Calculated properties

Within RPBE, Sb on a Si site at the Si-terminated CoSi2(111)/N-terminated wurtzite AlN(000-1) coincidence interface (one solute atom per 1.10 nm², with AlN strained 0.7% and 0.7% to fit a 9:13 surface-cell match at 13.9° rotation) (remark: not checked against measurements; an idealized interface, with no sites tried inside the AlN) is found to have an energy of the solute at its most stable segregation site minus that on a substitutional site in bulk CoSi2 of -1.12 eV.